Simulation summary

Calculations on TaV2Fe3 in P4/mmm with r2SCAN yield a formation energy per atom of -0.04 eV/atom.

With r2SCAN, we obtain for Na2BiSbO4 in C2 a formation energy per atom of -1.55 eV/atom.